A (100)-oriented film of Ti6RuFe (~11 Å slab cut parallel to {110} of the tetragonal parent structure, with Mn occupying the outermost Fe sites) was studied in PBEsol, where its calculated band gap Eg equals 0.00 eV.
Within r2SCAN+SOC, Nb incorporated on the Hf sublattice (6-fold site) in Hf2Ir [Fd-3m, #227] (on 1 of 16 sublattice sites) (remark: doubtful: it includes the strain energy of another functional's geometry) is found to have a ΔE_sub of 0.66 eV.
Au12InSi [R-3, #148] was studied in PET-OMAD-S (machine-learned potential), where its modulus of rigidity (Hill average) equals 15.49 GPa, its Young's modulus (Voigt–Reuss–Hill average) equals 44.78 GPa, its C11 equals 191.8 GPa, its C12 equals 134.2 GPa, its C13 equals 126.2 GPa and its C33 equals 129.1 GPa.
Within r2SCAN, Mg3CuO4 [Pm-3m] is found to have a volume per atom of 9.2 Å³ per atom.
Tl5In3Te4 [P3m1] was studied in r2SCAN, where its crystal density equals 7.497 g/cm^3, its average distance from each atom to its closest neighbor equals 3.147 angstrom, its lattice parameter a equals 9.462 angstrom, its cell length c equals 5.361 angstrom, its average bond length from In to its 6 closest atoms equals 3.218 angstrom and its average bond length from Tl to its 6 closest atoms equals 3.340 angstrom.
Cs2NbClI5 [I4mm] was studied in HISS, where its DOS near EF (about ±0.4 eV) equals 0.286 states/eV per atom.
NbW2Mo4 [Fmmm, #69] was studied in PET-OMat-S (machine-learned potential), where its formation energy from the elements equals -0.03 eV atom⁻¹.
Y3Ni2Si2(010) surface [Immm, #71] (10.1 Å thick layer) was studied in PBEsol, where its specific surface energy equals 1.63 J/m^2.
Within r2SCAN+D3(BJ), Y3PSe2(11-20) surface [P-3m1, #164] (8.0 Å thick layer) is found to have an electron work function of 2.96 eV.
Within r2SCAN, Ti incorporated on the Mg sublattice in magnesium metasilicate post-perovskite [Cmcm, #63] (on 1 of 10 sublattice sites) is found to have a total magnetization of the cell of 2 Bohr magnetons.
Within HSE06, S incorporated on the F sublattice in Cs3TeO3F3 [R3, #146] (on 1 of 9 sublattice sites) is found to have a calculated largest energy gap near the Fermi level of 2.077 eV, a calculated HOMO-LUMO energy gap ΔEHL of 2.077 eV, a total magnetization of the cell of 1 Bohr magnetons and a largest atomic spin magnetic moment of 0.466 Bohr magnetons.
V2Pt3 [I4/mmm, #139] was studied in vdW-DF3-opt1, where its DOS near EF (about ±0.4 eV) equals 0.831 states/eV per atom.